First-principles data

With r2SCAN, we obtain for Cu5Zn2Al5 (space group No. 166) an energy width of the hyperbolic regime of 0.00 eV, a chroma C* of 3, a L* colour parameter of 81, a CIELAB a* of -3, a CIELAB b* of 0.0 and a minimum plasma energy over polarizations of 6.38 eV.